metallic rhodium (Fm-3m), solute element Co at the (111)-oriented free surface, unreconstructed, with the B step (close-packed, with a triangular microfacet), on the vicinal (332) surface with terraces 12.3 Å wide, one Co per 8.0 Å of step, with Co attached to the step as an adatom by PBEsol → Co site moment, m(Co) 2.0 Bohr magnetons
zinc blende boron nitride, Cl_i center, charge +1 by PBEsol (remark: from a small supercell, whose images affect the defect strongly; rough, as an atom is too loosely held to be harmonic; rough, as its distortion may be an artifact of one k-point) → k_stretch(Cl–B) for the nearest B 41.1 eV/Å², k_stretch(Cl–N) for the nearest N 18.5 eV/Å², Cl–N stretching force constant for the 2nd nearest N atom 13.9 eV/Å²